Computed values

Compound & Space group & Case & Theory & Remark & Result \\
\hline
the first intermediate in the aqueous cleavage of the Si-O bond of Si(OH)F2-OSi(OH)3 (a cluster model of SiO2) by OH⁻ with N(CH3)4⁺ & - & 3 further explicit waters, etchant at 1 mol/L, its parts already together, associative path; at this point: adduct & B3LYP-D4/C-PCM & - & Si-O bond distance (bond to the leaving group) 1.634 Å \\
the product complex of the gas-phase ligand exchange WH3Cl2 + AlH3 → WH4Cl + AlH2Cl & - & doublet & ωB97M-V//ωB97X-D3(BJ) & not checked against measurements; strong spin-orbit coupling is left out & relative enthalpy at 298 K (vs. separated reactants) -191.0 kJ mol⁻¹ \\
the aqueous conversion of [NbO(C2H3O2)(C2H4O2)(OH)2(H2O)] (distorted octahedral, singlet, ligand bound by 2 carboxyl O, protonated at carboxyl O) to [Nb(C2H3O2)2(OH)3] (pentagonal bipyramidal, singlet, ligand bound by 4 carboxyl O) & - & balanced by liquid water; ligand, in any protonation state: acetate & ωB97M-V/SMD//B3LYP-D4 with no outer waters & not checked against measurements & Gibbs energy change under standard-state conditions at 25 °C 2.5 kJ mol⁻¹ \\
cubic W & Im-3m, No. 229 & Ta on W's site at the coherent twin boundary on (112) & PBEsol on r2SCAN geometries & not checked against measurements & segregation energy at the site closest to the fault plane (negative = bound) 0.022 eV \\
iron substituting for gallium near the interface of amorphous Al2O3 on amorphous InGa3Zn2O8 & - & 4-coordinated site (all O) in amorphous InGa3Zn2O8, 0.4 Å away from interface 1 & HSE06 & one site in one model; one charge is only metastable; the glass itself may hold the carrier; includes rebonding & vertical transition level relative to the a-InGa3Zn2O8 valence band maximum, q = -1 → 0 1.81 eV; reorganization energy in the final charge state, q = -1 → 0 1.44 eV; mass-weighted displacement ΔQ between charge states 0 and -1 4.8 amu^½ Å \\
an uncharged 180° domain wall in an SnS-type monolayer of Ge2STe (Ge and S above, Ge and Te below) & - & started on a row with an upper metal, two walls per 6 cells & LDA & not checked against measurements; the wall may be at a saddle, and functionals differ widely & domain-wall energy per unit length (negative when stripes are favoured) 53.96 meV/Å; maximum polar displacement within a domain as a fraction of the single-domain value 0.95 \\
LiF(100) & - & ligand transfer F* + HfCl4 → Cl* + HfFCl3, which hands Cl to a top Li atom (originally bonded to 5 F), cell area 1.18 nm² & r2SCAN+rVV10 & - & zero-point energy change upon adsorption prior to reaction 0.01 eV; ΔZPE of reaction (separated reactants → separated products) 0.00 eV \\
amorphous InZnO_x (In/Zn = 1/3) & - & O atom (bonded to 3 In and 1 Zn; 3.60 Å from the defect) at an O vacancy holding one H (charge +1; as H on metal; the missing O was bonded to 3 In and 1 Zn; nearest metals In at 2.0 Å, In at 2.3 Å, Zn at 2.6 Å, In at 2.7 Å and In at 3.6 Å) & r2SCAN & not checked against measurements; a learned potential made the glass; without the cell's charged background, about 0.2 eV higher per unit of positive charge; with the core hole its sign may differ & initial-state ΔBE(O 1s) vs. the O mean in the defect-free film 0.12 eV; initial-state ΔBE(O 1s) vs. the same atom without the defect 0.03 eV \\
bare (111)-oriented aluminum surface & - & surface Al atom (bonded to 9 Al, and to Al of the adsorbate; level with the adsorbate-free surface's top heavy atom; one of 2 alike) beside the adsorbed product of the step AlHMe2 → AlMe2* + H*, 0.91 nm⁻² coverage & r2SCAN+rVV10 & the product may have lower forms & shortest Al–Al bond 2.76 Å; longest Al-Al bond distance 2.90 Å; Al–Al bond length to the adsorbate 2.71 Å \\
zinc-blende GaAs & F-43m & Nb on Ga's site, net spin 1 μB at charge +1 and 2 μB at charge 0 & HSE06 + one-dimensional multiphonon theory & other routes probably dominate; such values missed their lab check badly, and real capture can be far faster & hole capture cross section by direct multiphonon emission at 300 K for the defect in charge state 0 2e-18 cm²; hole capture cross section by direct multiphonon emission at 150 K for the defect in charge state 0 1.1e-18 cm²; hole capture cross section by direct multiphonon emission at 450 K for the defect in charge state 0 2.6e-18 cm²; nonradiative hole capture coefficient at 300 K, direct multiphonon emission, for a centre initially in charge state 0 3e-11 cm³/s; local Arrhenius activation energy of the cross-section for capturing a hole at charge 0, near 300 K 0.02 eV \\
(101) surface of α-cristobalite SiO2 with 4.9 Q³ silanols/nm² & - & band of the Hf-Cl stretch of Cl bonded to Hf (the lower in wavenumber of 2 such; one mode per cell) at the reacting site after the step O-HfCl3* + N2H4 → O-HfCl2(NHNH2)* + HCl (earlier: HfCl4 binds at O-H and loses Cl as HCl), simulation cell of 1.6 nm² & r2SCAN+rVV10 & not checked against measurements; the product may have lower forms; less sure, as it couples to atoms that were held & infrared intensity I⊥ (per cell, field perpendicular to the surface plane) 2.1 km/mol \\
Ge(100)-(2×1), with one H on each dimer atom & - & etch step (*Ge)2GeBr2 + Br2(g) → (*Ge)GeBr3 + *GeBr (Br2 breaking the Ge-Ge back bond; once the site has reacted with 1 HBr), 1.28 nm² cell & r2SCAN+rVV10 & - & product-state Ge-Br distance, shorter of the two newly formed bonds 2.38 Å; equilibrium length of the longer new Ge-Br bond in the product 2.42 Å \\
cubic CaF2 & Fm-3m, No. 225 & Pd_Ca & DD-RSH-CAM & this charge state isn't settled & distance between Pd and its nearest neighbor F in the +4 charge state 1.85 Å; displacement of Pd from the lattice site in charge state +4 0.01 Å; distance between Pd and its nearest neighbor F in the +2 charge state 1.87 Å; displacement of Pd from the lattice site in charge state +2 0.00 Å; distance between Pd and its nearest neighbor F in the +1 charge state 2.17 Å; displacement of Pd from the lattice site in charge state +1 0.01 Å \\
the reaction MoO2Br2* → MoOBr2* + O* on Mo(321) precovered with 16.2 B per nm² & - & 1.11 nm² cell & harmonic transition-state theory on rev-vdW-DF2 & this method missed its lab check on clean surfaces' barriers; the barrier may be too high, as the path starts above the reactants' lowest state; the surface itself rearranges; the layer rearranges into a higher form than its reference, and a lower one may exist; the search may have missed a lower arrangement of the layer; a lower path, on which other bonds change too, may exist; may be too fast, as any rise to the separated fragments isn't counted; further bonds break past the saddle & log₁₀ of the surface reaction probability per collision from the gas phase at 300 °C 0.0 \\
amorphous In-Ga-Zn oxide (In:Ga:Zn = 2:1:3) & - & O atom (bonded to 1 In and 2 Zn at 1.85 to 2.06 Å), defect-free, quenched sample 6 & HSE06 on r2SCAN geometries & such values missed their lab check; a learned potential made the glass & ¹⁷O C_Q 5.34 MHz \\
HfZrO4 & Pc, No. 7 & N_O-Ga_Hf complex, polar orthorhombic phase, Hf and Zr in alternate (001) planes, charge +1, spin 1/2, on the O site with 2 Hf and 1 Zr at a mean 2.11 Å, about C1 symmetry, nucleus: O with 1 Hf at 2.11 Å, 2 Zr at 2.11 to 2.23 Å and 1 Ga at 2.15 Å, 2.97 Å from the atom with the most spin & PBEsol on HSE06 geometries & - & ¹⁷O A_iso -2.32 MHz; ¹⁷O anisotropic hfi parameter (A∥ − a)/2 -1.27 MHz; oxygen-17 quadrupole coupling constant (QCC) -1.64 MHz; site spin magnetisation (Voronoi-cell integration) 0.007 electrons \\
H-elimination step cyclo[C(CHCH3)CHCHCHCH]* → cyclo[C(CHCH2)CHCHCHCH]* + H* on an Rh(100) slab & - & - & optB88-vdW//rev-vdW-DF2 & not checked against measurements & ΔE_rxn (species adsorbed separately) -0.26 eV \\
amorphous InGaO_x (In/Ga = 2/1) & - & O atom (neighbours Ga at 1.93 Å (which has 5 O), In at 2.13 Å (5 O), In at 2.14 Å (5 O); 2.8 Å from the defect) at an O vacancy (charge 0; the missing O was bonded to 2 In and 1 Ga; nearest metals Ga at 1.7 Å, In at 1.9 Å, In at 2.4 Å, In at 3.0 Å and Ga at 3.1 Å) & HSE06 ΔSCF on r2SCAN geometries & not checked against measurements; a learned potential made the glass & ΔEB(O 1s) with respect to the pristine-film O average -0.29 eV \\
amorphous indium gallium zinc oxide with an atomic ratio of In:Ga:Zn = 2:1:2 & - & In atom (bonded to 5 O; to 4 O without the defect; 3.63 Å from the defect) at an O vacancy (charge +2; the missing O was bonded to 2 In and 1 Zn; nearest metals In at 2.2 Å, In at 2.3 Å, Zn at 2.5 Å, Zn at 2.9 Å and Ga at 3.5 Å) & LAK on r2SCAN geometries & such values missed their lab check, which had only other elements; a learned potential made the glass & ¹¹⁵In C_Q 236 MHz \\
monoclinic HfO2 & - & Ta_Hf-N_O complex, charge -1, spin 1/2, on the O site with 4 Hf at a mean 2.20 Å, about C1 symmetry, nucleus: Hf with 7 O at 2.05 to 2.24 Å, 3.44 Å from the atom with the most spin & HSE06 & - & site spin magnetisation (Voronoi-cell integration) 0.009 electrons; s-projected spin magnetization within the atom's PAW sphere 0.001 electrons; d-orbital spin population in the atom's PAW sphere 0.008 electrons \\
amorphous indium gallium zinc oxide with an atomic ratio of In:Ga:Zn = 3:1:1 & - & H atom (neighbours Ga at 1.66 Å (which has 4 O), In at 2.03 Å (4 O), In at 2.37 Å (5 O); nearest O at 2.18 and 2.44 Å) at an O vacancy with one H 2.8 Å away (charge -1; as H on metal; the missing O was bonded to 3 In and 1 Ga; the metals nearest to the vacant site are Ga at 1.4 Å, In at 2.0 Å, In at 2.5 Å, In at 3.6 Å and Ga at 3.9 Å) & LAK on r2SCAN geometries & such values missed their lab check, which had only other elements; a learned potential made the glass; metals trap two of the electrons, and in HSE06 such forms are almost never as stable as charge +1 & nuclear quadrupole coupling constant C_Q of ²H 0.043 MHz; quadrupolar asymmetry parameter ηQ 0.52 \\
silicon vacancy (V_Si) near the interface of SiO2 with (110)-oriented Si0.75Ge0.25 coherently strained to silicon & - & z = 0.8 Å into Si0.75Ge0.25 from interface 1, NN: 1 O + 3 Si, EF = Si0.75Ge0.25 VBM, against Si & HSE06 & one site in one model; includes a wider rearrangement of the stack; a charge may be bound only by the small cell; not checked against measurements & defect formation energy E_f for q = 0 2.23 eV \\
aqueous conversion of [MoO2(C2HO4)2(C2O4)]²⁻ (distorted octahedral, singlet, ligand bound by 4 carboxyl O, protonated at carboxyl O ×2) to [MoO(C2O4)3]²⁻ (pentagonal bipyramidal, singlet, ligand bound by 6 carboxyl O) & - & balanced by liquid water; ligand, in any protonation state: oxalate & ωB97M-V/SMD//B3LYP-D4 with no outer waters & not checked against measurements & Gibbs energy change under standard-state conditions at 25 °C 16.2 kJ mol⁻¹ \\
bare AlN(10-10) surface & - & Ga atom (in C4H10Ga; bonded to 2 C, and to 2 N and Al of the surface) of reacted GaEt3 (split into C4H10Ga (on Al and N) and C2H5 (on Al)), 1.08 nm⁻² coverage & r2SCAN ΔSCF on r2SCAN+rVV10 geometries & its lab check passed, but had no case like this; its calibration, in a metal, may not carry over; other products may be lower & binding energy Eb of the gallium 2p3/2 level with respect to the vacuum level of the surface without adsorbates (calibrated to one measured line) 1122.09 eV \\
amorphous InGaO_x (In/Ga = 1/1) & - & O atom (bonded to 2 In and 1 Ga; 3.41 Å from the defect) at an O vacancy holding one H (charge +1; as H on metal; the missing O was bonded to 3 In and 1 Ga; nearest metals In at 2.0 Å, In at 2.1 Å, Ga at 2.4 Å, In at 2.6 Å and In at 3.8 Å) & LAK on r2SCAN geometries & such values missed their lab check; a learned potential made the glass & ¹⁷O C_Q 4.59 MHz \\
amorphous GaZnO_x (Ga/Zn = 2/1) & - & Ga atom (bonded to 4 O at 1.80 to 1.90 Å), melt-quench model no. 7, without defects & r2SCAN & such values missed their lab check; a learned potential made the glass & C_Q(⁷¹Ga) -13.1 MHz; quadrupolar asymmetry parameter ηQ 0.74 \\
m-ZrO2 & - & N_i, net spin moment: 0 μB for charge +5, 1 μB for charge +4, metastable defect configuration for charge +5 & HSE06 & a lower electronic state was found; one charge is never the lowest (negative U); an unsure charge correction; the host also self-traps holes; such energies were too low in their lab check & E_abs for hole photoemission to the valence band from q = +5 (vertical) 2.01 eV \\
In_Zn-doped MgZnO2 (Pmc21) at 6.25% site fraction, 1.3×10²¹ In/cm³ & - & ordered alloy, periodic dopants in charge state q = 0, undoped lattice parameters from r2SCAN, w/o SOC & TASK on r2SCAN geometries & not checked against measurements; the mass is rough, as the band is strongly mixed & band velocity renormalization v/v_undoped at the Fermi surface (corrected for Brillouin-zone folding) 0.96 \\
bare (111)-oriented platinum surface & - & C atom (bonded to 3 H and C; C-C 1.51 Å) of intact adsorbed acetylacetone (enol), 0.94 nm⁻² coverage & RPBE ΔSCF on r2SCAN+rVV10 geometries & not checked against measurements & core-level C 1s binding-energy shift (relative to C bonded to 3 H and C in gaseous Hacac, 1.50 Å from its heavy neighbour, after adding the adsorbate-free surface's work function) -1.15 eV \\
CH3CCHC(CH2)O* → CH2CCHC(CH2)O* + H* step on a η2-CuAl(001) slab with Al/Cu termination, Miller indices referred to axes b < c < a & - & - & RPBE//rev-vdW-DF2 & - & activation energy (Ea) relative to the adsorbed reactant state 1.63 eV \\
bare (111)-oriented nickel surface & - & ordered monolayer of the carboxylic acid C12H24O2 (R-COOH → RCOO* + ½ H2, R = undecyl), packing density 5.5 molecules/nm², 2 per supercell & BEEF-vdW on rev-vdW-DF2 geometries & not checked against measurements; uncertain by about 0.2 μB & adsorption-induced change in the spin magnetic moment of the ferromagnetic slab 0.2 μB per molecule \\
bare (111)-oriented copper surface & - & surface Cu atom (bonded to 9 Cu, and to F of the adsorbate; 0.1 Å above the adsorbate-free surface's top heavy atom; one of 7 alike) beside the adsorbed product of the step MoF6 → MoF5* + F*, 1.14 nm⁻² coverage & PBEsol ΔSCF on r2SCAN+rVV10 geometries & its lab check passed, but had no case like this; may be in another magnetic state; the product may have lower forms & Cu 2p3/2 binding energy (referenced to the Fermi level, calibrated to one measured line) 932.22 eV; Cu 2p3/2 core-level shift with respect to the substrate line -0.59 eV \\